{"compound": "TiHfCN", "space_group": "No. 160", "method": "DFT (PBE)", "lattice constant a [Å]": 3.154, "lattice constant c [Å]": 15.40}
{"compound": "Ba3SrNb2O9", "space_group": "No. 164", "system": "Ba-site K (KBa) (12-fold site), 1 out of 6", "method": "DFT (PBEsol)", "lattice constant a [Å]": 5.954, "lattice constant c [Å]": 7.533, "mean distance from the doped site to its 12 nearest neighbours [Å]": 2.968, "change in volume per atom [%]": -0.624}
{"compound": "Mg4OF6", "space_group": "No. 137", "method": "DFT (PBEsol)", "lattice constant a [Å]": 6.808, "lattice constant c [Å]": 4.885, "density [g/cm³]": 3.333, "mean distance to the nearest neighbour [Å]": 2.007, "mean distance from Mg to its 7 nearest neighbours [Å]": 2.105}
{"compound": "Hf3Si3N8", "space_group": "R3", "system": "O substituting for N (next to 3 Si), 1 in 16", "method": "DFT (PBE)", "lattice constant a [Å]": 9.345, "lattice constant c [Å]": 6.708, "mean distance from the doped site to its 3 nearest neighbours [Å]": 1.923, "change in volume per atom [%]": 1.991}
{"compound": "Cd2HgSTe2", "space_group": "No. 156", "system": "Te-site Br (BrTe) (next to 1 Cd and 3 Hg), 1 out of 8", "method": "r2SCAN meta-GGA", "lattice constant a [Å]": 4.487, "lattice constant c [Å]": 11.12, "mean distance from the doped site to its 4 nearest neighbours [Å]": 2.998, "change in volume per atom [%]": 1.130}
{"compound": "W2ReO9", "space_group": "No. 164", "system": "W-site Ta (TaW), doped with 16.7% tantalum", "method": "DFT (PBEsol)", "lattice constant a [Å]": 5.381, "lattice constant c [Å]": 6.592, "mean distance from the doped site to its 6 nearest neighbours [Å]": 1.958, "change in volume per atom [%]": 0.867}
{"compound": "HfTiS2Se2", "space_group": "No. 10", "method": "PBE+D3(BJ)", "lattice constant a [Å]": 5.852, "lattice constant b [Å]": 3.537, "lattice constant c [Å]": 6.138, "density [g/cm³]": 5.862, "mean distance to the nearest neighbour [Å]": 2.498, "β of the conventional cell [°]": 90.79}
{"compound": "ordered TiSi0.5Ge0.5", "space_group": "No. 47", "system": "-1.2% biaxial strain in the (100) plane, indexed on the ordered cell", "method": "DFT (PBE)", "lattice constant a [Å]": 3.707, "lattice constant b [Å]": 3.745, "lattice constant c [Å]": 4.393}
{"compound": "L12 Ni3Fe", "method": "DFT (PBEsol)", "lattice constant a [Å]": 3.487, "density [g/cm³]": 9.080, "mean distance to the nearest neighbour [Å]": 2.466, "shortest distance between two atoms [Å]": 2.466, "experiment": "a = 3.54 Å (L1_2)"}
{"compound": "YGaAlN3", "space_group": "No. 8", "method": "DFT (PBE)", "lattice constant a [Å]": 5.858, "lattice constant b [Å]": 10.26, "lattice constant c [Å]": 5.228}
{"compound": "Al2Se2ClBr", "space_group": "No. 25", "system": "Se-site Sb (SbSe) (site 1 of 2), -1.2% biaxial strain in the (001) plane (indexed on the ordered cell), 12.5% Sb doping", "method": "PBE+D3(BJ)", "lattice constant a [Å]": 3.487, "lattice constant b [Å]": 5.110, "lattice constant c [Å]": 7.635, "mean distance from the doped site to its 4 nearest neighbours [Å]": 2.680, "change in volume per atom [%]": 1.990}
{"compound": "α-Sr", "method": "DFT (PBE)", "lattice constant a [Å]": 6.015, "experiment": "a = 6.085 Å (α, cF4)"}